Calculated properties

When Au2AgIn in P4/mmm is calculated with HSE, the lowest optical phonon at the zone centre (negative if imaginary) is 58.10 cm⁻¹. When c-trizirconium tetranitride (-2% equibiaxial strain in (001)) is calculated with r²SCAN, the lowest optical phonon at the zone centre (negative if imaginary) is 138.1 cm⁻¹. We ran GGA-PBEsol on CoNi2RhAl4 in Pmmm and found that its lowest optical phonon at the zone centre (negative if imaginary) is 135.7 cm⁻¹, its electron-phonon coupling constant λ is 0.234 and its electrons' mean free path at 300 K is 14.55 nm. We ran PET-OMAD-S (machine-learned potential) on ordered Ga0.75Al0.25P0.5Sb0.5 in R3m (ε_[11-20] = +2.4%, uniaxial) and found that its lowest optical phonon at the zone centre (negative if imaginary) is 37.81 cm⁻¹. We ran PET-OMAD-S (machine-learned potential) on V5Ru in Cmmm (-0.75% equibiaxial strain in (100)) and found that its lowest optical phonon at the zone centre (negative if imaginary) is 212.9 cm⁻¹. When antiperovskite tetramanganese nitride (under 3 GPa pressure) is calculated with GGA-PBEsol, the lowest optical phonon at the zone centre (negative if imaginary) is 130.5 cm⁻¹. We ran GGA-PBEsol on TaIrSi in F-43m (-2.25% equibiaxial strain in (001)) and found that its lowest optical phonon at the zone centre (negative if imaginary) is 204.3 cm⁻¹, its mean lattice thermal conductivity at 300 K is 48.00 W/(m K), its lattice thermal conductivity across the c axis at 300 K is 48.10 W/(m K), its lattice thermal conductivity along the c axis at 300 K is 47.80 W/(m K) and its mean lattice thermal conductivity at 300 K with a single isotope of each element is 48.65 W/(m K). When CaTi2O5 in C2 is calculated with rigid-ion Morse (force field), the lowest optical phonon at the zone centre (negative if imaginary) is 17.42 cm⁻¹. When ordered Hf0.5Ti0.5Nb4 in Cmmm (+1.5% equibiaxial strain in (010)) is calculated with GGA-PBEsol, the lowest optical phonon at the zone centre (negative if imaginary) is 30.59 cm⁻¹. We ran r²SCAN on Hf3Rh2Cu in P4/mmm (in the unit cell of Hf3Co2Cu) and found that its lowest optical phonon at the zone centre (negative if imaginary) is 70.49 cm⁻¹. We ran r²SCAN on In4NSb3 in Pmm2 and found that its lowest optical phonon at the zone centre (negative if imaginary) is 36.04 cm⁻¹. We ran GGA-PBEsol on Ga5N3As2 in R3m (in the unit cell of Ga5N3P2) and found that its lowest optical phonon at the zone centre (negative if imaginary) is 34.65 cm⁻¹. When YCr2SiP in I4mm is calculated with HSE (remark: not the ground state; doubtful), the lowest optical phonon at the zone centre (negative if imaginary) is 154.5 cm⁻¹. When β-molybdenum monoboride in Cmcm is calculated with LDA, the lowest optical phonon at the zone centre (negative if imaginary) is 204.7 cm⁻¹. When In3AlP2Sb2 in Cmm2 is calculated with r²SCAN, the lowest optical phonon at the zone centre (negative if imaginary) is 50.84 cm⁻¹, the mean lattice thermal conductivity at 300 K is 13.56 W/(m K) and the mean lattice thermal conductivity at 300 K with a single isotope of each element is 13.65 W/(m K). We ran PET-OMat-S (machine-learned potential) on Ru4Al3Ge in P4/mmm and found that its lowest optical phonon at the zone centre (negative if imaginary) is 69.68 cm⁻¹.